zinc-blende InP, N dopant on a P site next to H in an interstitial position, charge +1, C3v symmetry, local vibrational mode: the 2nd highest of 4, a bend or wag of H across its bond to N, 2-fold degenerate by DFT-r2SCAN -> fraction of the mode's kinetic energy localized on the defect's H atom 0.92, fraction of the mode's kinetic energy localized on the defect's N atom 0.08
wurtzite AlN (P63mc), B dopant on an Al site next to a Zr dopant on an Al site, charge +1, C1 symmetry, local vibrational mode: the 2nd highest of 3 found about its light atoms, mostly of atoms other than the defect's B, in a phonon gap by DFT-r2SCAN (remark: the structure may be metastable in r2SCAN; the defect has a further local mode, which wasn't calculated) -> fraction of the mode's kinetic energy on an N atom 1.67 Å from the defect's B (larger fraction of 2 such atoms) 0.20, mode kinetic energy fraction on N at 1.64 Å from the defect's B 0.12, mode kinetic energy fraction on N at 1.71 Å from the defect's B 0.11, mode kinetic energy fraction on N at 1.67 Å from the defect B atom (lower value of 2 such neighbors) 0.07, fraction of the mode's kinetic energy localized on the defect's B atom 0.05, fraction of the mode's kinetic energy on a nearby Zr atom 0.02
c-Si, substitutional S next to C in an interstitial position, charge +1, Cs symmetry, local vibrational mode: the 2nd highest of 2 by DFT-r2SCAN -> fraction of the mode's kinetic energy localized on the defect's C atom 0.80, fraction of the mode's kinetic energy localized on the defect's S atom 0.09, squared amplitude of the normalized mass-weighted eigenvector on a Si atom 1.89 Å from the defect C 0.09, squared amplitude of the normalized mass-weighted eigenvector on a Si atom 1.88 Å from the defect C 0.02, displacement angle θ relative to ⟨111⟩ (defect C) 14 deg
3C-GaP, P vacancy defect next to H in an interstitial position, charge -1, Cs symmetry, local vibrational mode: the 2nd highest of 3, a bend or wag of H across its bond to Ga by DFT-r2SCAN -> fraction of the mode's kinetic energy localized on the defect's H atom 0.93, displacement angle θ relative to ⟨110⟩ (defect H) 0 deg
baddeleyite-type HfO2, C dopant on an O site next to an Y dopant on a Hf site, charge +2, at a 3-fold site of O, C1 symmetry, local vibrational mode: the highest of 2, mainly a stretch of O-C by DFT-r2SCAN -> fraction of the mode's kinetic energy localized on the defect's C atom 0.61, mode kinetic energy fraction on O at 1.37 Å from the defect's C 0.34, mode kinetic energy fraction on O at 1.43 Å from the defect's C 0.04
hafnon (HfSiO4), P dopant on a Si site next to a Ti dopant on a Hf site, charge 0, C2v symmetry, local vibrational mode: the 2nd highest of 2 by DFT-r2SCAN (remark: may lie within the host's longitudinal optical band) -> fraction of the mode's kinetic energy localized on the defect's P atom 0.29, fraction of the mode's kinetic energy on an O atom 1.52 Å from the defect's P (larger fraction of 2 such atoms) 0.28, mode kinetic energy fraction on O at 1.52 Å from the defect P atom (lower value of 2 such neighbors) 0.17, angle between the c axis and the displacement of the defect P atom 83 deg
4H-SiC (P63mc), antisite C on the Si sublattice next to a Ti dopant on a Si site, 4H polytype, charge -1, C1 symmetry, local vibrational mode: the 3rd highest of 5, in a phonon gap by DFT-r2SCAN (remark: less sure, as it changed much in a smaller cell) -> fractional contribution to the mode kinetic energy from one C neighbor 1.69 Å from the defect's C 0.15, fractional contribution to the mode kinetic energy from one C neighbor 1.70 Å from the defect's C 0.15, fractional contribution to the mode kinetic energy from one C neighbor 1.60 Å from the defect's C 0.13, fraction of the mode's kinetic energy localized on the defect's C atom 0.11, squared amplitude of the normalized mass-weighted eigenvector on a nearby C atom (larger value of 2 such atoms) 0.10, fractional contribution to the mode kinetic energy from one C neighbor 1.66 Å from the defect's C 0.04
hexagonal GaN, Si dopant on a Ga site next to a Ga vacancy defect, charge -1, C1 symmetry, local vibrational mode: the 6th highest of 6 found about its light atoms, in a phonon gap by DFT-r2SCAN (remark: the defect has a further local mode, which wasn't calculated) -> fraction of the mode's kinetic energy localized on the defect's Si atom 0.44, fraction of the mode's kinetic energy on an N atom 1.80 Å from the defect's Si (larger fraction of 2 such atoms) 0.13, mode kinetic energy fraction on N at 1.79 Å from the defect's Si 0.09, mode kinetic energy fraction on N at 1.80 Å from the defect Si atom (lower value of 2 such neighbors) 0.05, fraction of the mode's kinetic energy on a nearby Ga atom 0.02, angle between the c axis and the displacement of the defect Si atom 23 deg